Calculated properties

Formula	Case	Functional	Remark	Result
vacuum-separated Hf₀.₅Zr₀.₅O₂ (111) slab containing 3 cation planes and constructed from the non-centrosymmetric orthorhombic structure (space group Pca2_1)	polar axis c, Hf and Zr in alternate planes, with 4 H2O taken up on each face per 45 Å² cell	r2SCAN on r2SCAN+rVV10 geometries	the same calculation in r2SCAN+rVV10 missed its lab check; includes the effect of the field from its faces' net charge	average adsorption energy E_ads per H₂O molecule, referenced to the clean slab (negative if favourable) -1.155 eV
vacuum-separated HfO₂ (011) slab containing 8 cation planes and constructed from the non-centrosymmetric orthorhombic structure (space group Pca2_1)	polar axis c, with 1 × (OH⁻ added on the positive face and H⁺ added on the negative face) per 37 Å² cell	r2SCAN+rVV10	not checked against measurements; rough, as the bare film leaves this phase	ΔE per surface charge pair added by H₂O uptake, vs. the bare slab (negative if favorable) -1.496 eV
a free-standing (101) film of 8 cation layers cut from non-polar orthorhombic (Pbcn) ZrO2	indexed on a 5.0 × 5.6 × 5.2 Å cell, with 3 H2O taken up on each face per 41 Å² cell	LDA on r2SCAN+rVV10 geometries	the same calculation in r2SCAN+rVV10 missed its lab check; the Pbcn crystal isn't quite a minimum; rough, as the bare film leaves this phase	average adsorption energy E_ads per H₂O molecule, referenced to the clean slab (negative if favourable) -1.372 eV